First-principles data

compound  symmetry  system  theory  minimum optical phonon frequency ω$_{min}$ at the Γ point (imaginary modes negative) [cm-1]
AgIn  P-6m2  +2.25% uniaxial strain along [11-20]  PET-MAD-S 1.6 (machine-learned potential)  69.89
gray arsenic  -  -2.4% uniaxial strain along [1-100]  PBE+D3(BJ)  158.3
Ag$_2$La  P6/mmm  on the lattice of LaZn2  DFT-r2SCAN  69.49
ordered W$_{0.75}$Mo$_{0.25}$S$_2$  P-6m2  -0.5% uniaxial strain along [1-100]  GFN1-xTB (tight binding)  15.11
CsLiTa2O6  Pmm2  -  SevenNet-0 (machine-learned potential)  60.14
cubic CaZrO3  Pm-3m  -  WC  -173.6
ordered Ge$_{0.75}$Si$_{0.25}$  P3m1  +0.75% biaxial strain in the (0001) plane  GFN1-xTB (tight binding)  42.73
Cu$_6$PtRh  P-6m2  -  MACE-MPA-0 (machine-learned potential)  71.51
SnSSe  P63mc  -1.5% biaxial strain in the (0001) plane  PBE+D3(BJ)  24.16
SnMgAu$_2$Y$_2$  P3m1  -  PET-OMat-S (machine-learned potential)  55.77
MoHf  Cmmm  -  DFT-PBEsol  110.2
hcp magnesium  -  +1.5% biaxial strain in the (10-10) plane  DFT-PBE  129.7